r2SCAN run on NbNi2Sb (Fm-3m, cubic) finished: net magnetization = 0.00 Bohr magnetons per atom
r2SCAN run on Rh3Ni5 (Cmmm, orthorhombic) finished: bulk modulus = 228 GPa
the study of a defect (r²SCAN, against HSE06's band edges) run on SnHgCuAgTe4 (I-4, tetragonal), N interstitial finished: ΔE_f of the defect at midgap under optimal growth conditions for its formation = 3.83 eV, energy to form the interstitial from its elemental reservoir at a mid-gap Fermi level = 2.80 eV
r2SCAN run on FeMnB2 (Amm2, orthorhombic), (1 1 1) surface plane finished: DFT-r2SCAN adsorption energy of atomic fluorine = -0.235 eV
r²SCAN+rVV10 run on HfCd7In16Ge8As32 (I-42m) finished: ρ_calc = 5.63 g/cc, E_compound − E_competing phases = 52 meV/atom, cohesion energy = 3.18 eV/atom, Fermi-level density of states = 0.12 per eV per atom
r²SCAN+rVV10 run on OsSbTe (P-1, triclinic), no spin finished: volume per atom = 22.3 Å^3/atom
r2SCAN run on ScHgCsTe3 (Cmcm, orthorhombic) finished: formation energy E_f of the most favorable swap defect between two different elements = 0.90 eV
r²SCAN+rVV10 run on SmTlTe2 (R-3m, rhombohedral) finished: volume per atom = 35.1 Å^3/atom
r²SCAN+rVV10 run on CdI2-type magnesium chloride, (0001) surface plane finished: VBM depth below vacuum = 8.46 eV
r2SCAN run on MgSi (P2_1/m, monoclinic), (1 0 1) surface plane finished: specific surface energy = 0.77 J m⁻²
r2SCAN run on Zn2SnO4 (R-3) finished: G-modulus = 35 GPa, elastic modulus = 93 GPa
r2SCAN run on BaAg2Sn2 (I4/mmm), (112) surface finished: specific surface energy = 0.64 J m⁻²
r2SCAN run on CoTi2Si2 (C2/m, monoclinic) finished: formation energy from the elements = -0.75 eV/atom
DD-r²SCANH with spin-orbit coupling run on BeZnTe2 (P-4m2, tetragonal) finished: calculated energy band gap = 2.51 eV
r²SCAN+U run on V15InCa16O48 (P-1, triclinic) finished: formation energy from the elements = -2.91 eV/atom
B3LYP run on Ti15Pb8GeO48 (Cm, monoclinic) finished: net magnetization = 0.00 Bohr magnetons per atom